Computed values

r²SCAN run on Re [P63/mmc], free-standing 0.46 nm diameter [0001] nanowire, 5 atoms per repeat finished: proportion of bulk bonds up to 3.29 Å long missing from the unrelaxed as-cut structure = 60 %, share of atoms with fewer nearest neighbours than in the bulk (ideal cut) = 100 %